α-silicon nitride (space group P31c, trigonal), Au_i defect by HSE (remark: a lower state may be missing; spin-orbit coupling matters here, and is left out; less sure for a partly filled d or f shell; a charge may not be stable; an unsure finite-size correction; the carriers may be the host's own; the host's gap may be too narrow; this method missed its lab check) → E(5-/3-) - E_VBM 5.93 eV, E_CBM - E(5-/3-) 0.20 eV
substitutional S on the Se site in freestanding 1T-SnSe2 monolayer by rev-vdW-DF2 (remark: such values missed their lab check) → E(0/2+) - E_VBM -0.46 eV, E_CBM - E(0/2+) 1.18 eV, (+2/0) charge transition level relative to the vacuum level -6.64 eV
ZrO2 (space group P42/nmc), Mg on Zr's site by r2SCAN with HSE06 band edges (remark: the host's gap may be too narrow; the carriers probably lie mostly on the host's atoms) → E(0/2+) - E_VBM 0.84 eV, E_CBM - E(0/2+) 4.87 eV, E(2-/0) - E_VBM 1.55 eV, E_CBM - E(2-/0) 4.16 eV
HfO2 (space group P42/nmc), Cr on Hf's site by DD-RSH-CAM (remark: less sure for a partly filled d or f shell; this method missed its lab check) → E(1-/0) - E_VBM 2.17 eV, E_CBM - E(1-/0) 5.15 eV, E(2-/1-) - E_VBM 4.66 eV, E_CBM - E(2-/1-) 2.66 eV
interstitial Ru in amorphous Si3N4, energetically preferred site of each cell, arithmetic mean over cells by HSE06 on r2SCAN geometries (remark: not checked against measurements; a learned potential made the glass; the guest binds to a flaw of the glass in some cells; charge or spin leaves the guest in some cells; an electronic state is unsure; inside a band) → E(3+/4+) - E_VBM -0.53 eV
ScAl7N8 (space group Cm, monoclinic), Ta_Sc defect, chemically ordered alloy by HSE (remark: spin-orbit coupling matters here, and is left out; less sure for a partly filled d or f shell; the host's gap may be too narrow) → E(1+/2+) - E_VBM 3.66 eV, E_CBM - E(1+/2+) 1.72 eV, E(0/1+) - E_VBM 4.27 eV, E_CBM - E(0/1+) 1.11 eV, E(1-/0) - E_VBM 5.15 eV, E_CBM - E(1-/0) 0.23 eV
magnesium oxide (MgO), P_O defect by DD-RSH-CAM (remark: an unsure finite-size correction; the host's gap may be too wide; this method missed its lab check) → E(3+/5+) - E_VBM 3.19 eV, E_CBM - E(3+/5+) 5.34 eV
S vacancy filled by N2 in a freestanding 2H-WS2 monolayer by rev-vdW-DF2 (remark: the same atoms are lower as another defect; such values missed their lab check) → E(0/1+) - E_VBM 0.04 eV, E_CBM - E(0/1+) 1.82 eV, (+1/0) charge transition level relative to the vacuum level -5.89 eV, E(1-/0) - E_VBM 1.81 eV, E_CBM - E(1-/0) 0.05 eV, (0/-1) charge transition level relative to the vacuum level -4.12 eV
hexagonal lanthanum oxide, Y_La defect, most stable geometry for each charge state by HSE (remark: not checked against measurements) → E(1-/0) - E_VBM 5.14 eV, pressure coefficient of ε(0/-1) − EV 24 meV/GPa, pressure dependence of the (0/-1) level depth below EC, d(EC − ET)/dP -19 meV/GPa
4H-silicon carbide, Cr_Si defect, Si_k site, net magnetic moment 2 μB when the charge is 0 and 3 μB when it is -1 by HISS (remark: this method missed its lab check) → E(1-/0) - E_VBM 2.43 eV, E_CBM - E(1-/0) 1.26 eV; vs experiment: SiC (4H, P63mc): defect level below the conduction band 0.15 eV (for Cr, acceptor, hexagonal site, DLTS and radiotracer), defect level below the conduction band 0.74 eV (for Cr, acceptor, deep Cr3 level, DLTS)
CuAu-I GaAlAs2, F_i defect, chemically ordered alloy by DD-RSH-CAM (remark: a lower state may be missing; this method missed its lab check) → E(1-/1+) - E_VBM 0.27 eV, E_CBM - E(1-/1+) 1.77 eV
indium nitride (InN), Hf_In defect by r2SCAN with HSE06 band edges + a hydrogenic model with r2SCAN's band mass (remark: an unsure finite-size correction; spin-orbit coupling matters here, and is left out; less sure for a partly filled d or f shell; this method missed its lab check) → E(0/1+) - E_VBM 0.67 eV, E_CBM - E(0/1+) 0.01 eV
indium gallium zinc oxide (ZnInGaO4) (space group R3m, rhombohedral), Rh_Zn defect by G₀W₀@r2SCAN + r2SCAN relaxation energies (remark: less sure for a partly filled d or f shell; an unsure finite-size correction; the host's gap may be too narrow; not converged with the cell's size; not checked against measurements) → E(2+/3+) - E_VBM 0.92 eV
an extra Y atom in amorphous Si3N4, mean over cells' lowest sites by PBEsol on r2SCAN geometries (remark: not checked against measurements; a learned potential made the glass; the guest binds to a flaw of the glass in some cells; an electronic state is unsure; charge or spin leaves the guest in some cells) → E(0/1+) - E_VBM 2.16 eV
interstitial O in amorphous Ga-Zn-O with an Ga/Zn atomic ratio of 5/1, where the defect of charge 0 is a peroxide species, each O coordinated to Ga and Zn, the first at 1.88 and 2.33 Å, the second at 1.96 and 2.05 Å, respectively by r²SCAN (remark: a learned potential made the glass; not checked against measurements, and a related check on crystals missed; one site in one model) → E(2-/0) - E_VBM 1.10 eV
isolated Zr adatom on an unsupported 1T-ZrS2 monolayer by rev-vdW-DF2 (remark: such values missed their lab check) → E(1-/0) - E_VBM 1.04 eV, E_CBM - E(1-/0) 0.10 eV, (0/-1) charge transition level relative to the vacuum level -5.55 eV, E(2-/1-) - E_VBM 1.39 eV, E_CBM - E(2-/1-) -0.25 eV, (-1/-2) charge transition level relative to the vacuum level -5.21 eV
ferroelectric LiTaO3 (space group R3c), interstitial W by DD-RSH-CAM (remark: a lower state may be missing; spin-orbit coupling matters here, and is left out; less sure for a partly filled d or f shell; an unsure finite-size correction; the guest may have taken a host atom's site; this method missed its lab check) → E(5+/6+) - E_VBM 3.75 eV, E_CBM - E(5+/6+) 2.88 eV
GeSi3 (space group P-4m2, tetragonal), Sc_Ge defect, chemically ordered alloy by HSE (remark: less sure for a partly filled d or f shell; a charge may not be stable; this method missed its lab check) → E(0/1+) - E_VBM 0.12 eV, E_CBM - E(0/1+) 0.80 eV, E(1-/0) - E_VBM 0.26 eV, E_CBM - E(1-/0) 0.67 eV
single W-for-N substitution at an inner site of unsupported monolayer WSi2N4 by dielectric-dependent range-separated hybrid r2SCAN (remark: such values missed their lab check) → E(2-/1-) - E_VBM 3.27 eV, E_CBM - E(2-/1-) -0.01 eV, (-1/-2) charge transition level relative to the vacuum level -2.52 eV
indium antimonide (InSb), Na_i defect by DD-RSH-CAM + a hydrogenic model with r2SCAN's band mass (remark: an unsure finite-size correction; a lower state may be missing; spin-orbit coupling matters here, and is left out; this method missed its lab check) → E(0/1+) - E_VBM 0.44 eV, E_CBM - E(0/1+) 0.00 eV
2H-molybdenum diselenide (space group P63/mmc, hexagonal), Re_Mo defect by HSE (remark: spin-orbit coupling matters here, and is left out; less sure for a partly filled d or f shell; a charge may not be stable) → E(1-/0) - E_VBM 1.37 eV, E_CBM - E(1-/0) 0.05 eV
InAl7N8 (space group Cm, monoclinic), C_i defect, chemically ordered alloy by r2SCAN with HSE06 band edges (remark: a lower state may be missing; an unsure finite-size correction; the host's gap may be too narrow) → E(2+/4+) - E_VBM 0.61 eV, E_CBM - E(2+/4+) 3.92 eV
zinc-blende SiGe, S_Si defect, ordered alloy, total magnetic moment 1 μB for q = +1 and 0 μB for q = 0 by HSE → E(0/1+) - E_VBM 0.78 eV, E_CBM - E(0/1+) 0.31 eV
Ca_i in a-SiCN:H ([H] = 39 at.%), energetically preferred site of each cell, arithmetic mean over cells by DD-PBE0 on r2SCAN geometries (remark: not checked against measurements; the glass is a bond-switching model) → E(0/2+) - E_VBM 2.70 eV
hafnium silicate (HfSiO4) (space group I41/amd, tetragonal), P_Si defect, net spin moment: 1 μB for charge -4, 0 μB for charge -5 by r²SCAN (remark: it has rearranged away from the named sites; one charge is never the lowest (negative U); an unsure charge correction; this method missed its lab check) → E(5-/4-) - E_VBM 5.66 eV, E_CBM - E(5-/4-) 0.33 eV
BN (space group F-43m), interstitial C by r2SCAN with HSE06 band edges (remark: a lower state may be missing; the host's gap may be too narrow) → E(1+/2+) - E_VBM 1.07 eV, E_CBM - E(1+/2+) 4.71 eV, E(0/1+) - E_VBM 2.64 eV, E_CBM - E(0/1+) 3.15 eV, E(1-/0) - E_VBM 4.16 eV, E_CBM - E(1-/0) 1.63 eV
B20 ruthenium monosilicide, Ta_i defect by DD-RSH-CAM (remark: an unsure finite-size correction; not converged with the cell's size; a lower state may be missing; spin-orbit coupling matters here, and is left out; less sure for a partly filled d or f shell; a charge may not be stable; the guest may have taken a host atom's site; this method missed its lab check) → E(1+/3+) - E_VBM 0.15 eV, E_CBM - E(1+/3+) 0.32 eV
Ti substitution at W paired with a neighbouring H adatom, free-standing 2D 2H-WSe2 by dielectric-dependent range-separated hybrid r2SCAN (remark: depends on the cell's size; the same atoms are lower as another defect; such values missed their lab check) → E(0/1+) - E_VBM 0.12 eV, E_CBM - E(0/1+) 2.45 eV, (+1/0) charge transition level relative to the vacuum level -5.64 eV
gallium arsenide (GaAs), Pd_Ga defect by HSE (remark: spin-orbit coupling matters here, and is left out; a charge may not be stable; less sure for a partly filled d or f shell; a lower state may be missing) → E(0/1+) - E_VBM 0.23 eV, E_CBM - E(0/1+) 1.13 eV, E(1-/0) - E_VBM 0.60 eV, E_CBM - E(1-/0) 0.76 eV, E(2-/1-) - E_VBM 1.15 eV, E_CBM - E(2-/1-) 0.21 eV
2H-molybdenum disulfide (space group P63/mmc, hexagonal), Br_S defect by r2SCAN+rVV10 with HSE06 band edges (remark: this method missed its lab check) → E(0/1+) - E_VBM 1.01 eV, E_CBM - E(0/1+) 0.47 eV
O_Bi defect in a free-standing BiOCl monolayer by r2SCAN+rVV10+SOC (remark: the same atoms are lower as another defect; such values missed their lab check) → E(0/2+) - E_VBM -0.14 eV, E_CBM - E(0/2+) 2.99 eV, (+2/0) charge transition level relative to the vacuum level -7.88 eV
Se on Ga's site in free-standing monolayer GaSe by r2SCAN+rVV10 (remark: such values missed their lab check) → E(2-/1-) - E_VBM 2.57 eV, E_CBM - E(2-/1-) 0.02 eV, (-1/-2) charge transition level relative to the vacuum level -3.52 eV